[RPBE] NiSi (space group Pnma), MnP-type structure, axes b < a < c, in compression along [010], other stresses relaxed (remark: not well converged with the k-mesh, so an early peak may not be real): true compressive stress at 27.5% compression = 30.8 GPa, true compressive stress at 28% compression = 31.3 GPa, true compressive stress at 30% compression = 34.2 GPa
[r²SCAN] WSi2 (space group I4/mmm), C11b structure, in compression along [110], other stresses relaxed: true compressive stress at 0.8% compression = 3.99 GPa, true compressive stress at 2% compression = 10.3 GPa, true compressive stress at 4% compression = 21.8 GPa, true compressive stress at 6% compression = 34.5 GPa, true compressive stress at 8% compression = 48.1 GPa, true compressive stress at 10% compression = 62.3 GPa